Simulation summary

| Crystal | Symmetry | System | Functional | Remark | Result |
|---|---|---|---|---|---|
| Nb2Mo | P-3m1 | - | rSCAN | doubtful | mean magnitude of the group velocity on the Fermi surface 5.728 10⁵ m/s |
| Mo2RuCu | P4mm | on the lattice of Ti2RuCu | PBEsol | - | near-Fermi-level density of states (DOS, window half-width ≈ 0.2 eV) 1.048 states/eV per atom; mean magnitude of the group velocity on the Fermi surface 2.504 10⁵ m/s; isotropically averaged Drude plasma energy 4.073 eV; ħω_p,ab 4.027 eV; Drude plasma energy ħω_p along the c axis 4.165 eV; ⟨ρλ⟩ (orientational average) 9.803 10⁻¹⁶ Ω m² |